K2Na2Eu4Nb2O13 in C2/c was studied in r²SCAN, where its magnetic moment equals 1.0 μ_B/atom. ScFe4Zn intermetallic in F-43m was studied in r²SCAN, where its magnetic moment equals 1.5 μ_B/atom. Within r²SCAN, the sodium protactinium tungsten oxide NaPa2WO8 in Cmmm is found to have a magnetic moment of 0.1 μ_B/atom. the manganese niobium oxide MnNb3O8 in Cm was studied in r2SCAN+U, where its magnetic moment equals 0.1 μ_B/atom. Within r2SCAN+U+rVV10, the sodium thallium chromium bromide NaTl2CrBr6 in P21/c is found to have a magnetic moment of 0.3 μ_B/atom. Within r²SCAN, CeNiZn2 intermetallic in Cmcm is found to have a magnetic moment of 0.0 μ_B/atom. the rubidium cerium actinium sulfide Rb3Ce2AcS6 in C2/m was studied in r2SCAN+rVV10, where its magnetic moment equals 0.0 μ_B/atom. beta-Ni2As2O7 was studied in r2SCAN+U, where its magnetic moment equals 0.0 μ_B/atom.